First-principles data

orthorhombic magnesium mercury telluride Mg₂HgTe₃ (Imm2) by r2SCAN+rVV10 -> elastic shear modulus 13 GPa, elastic modulus (E) 35 GPa
triclinic Cu₂Mg(PO₄)₂ (P1) by r2SCAN+U (remark: without scattering by spins) -> lattice thermal conductivity along the a axis at room temperature from the Boltzmann transport equation with r2SCAN+U 7.21 W m-1 K-1, lattice thermal conductivity along the b axis at room temperature (BTE, r2SCAN+U) 5.63 W m-1 K-1, c-axis lattice thermal conductivity at room temperature from the Boltzmann transport equation with r2SCAN+U 6.37 W m-1 K-1, largest eigenvalue of κ_lat (r2SCAN+U, phonon BTE, T = 300 K) 7.63 W m-1 K-1, directionally averaged isotopically pure lattice thermal conductivity κ_lat at room temperature from the Boltzmann transport equation with r²SCAN+U 6.20 W m-1 K-1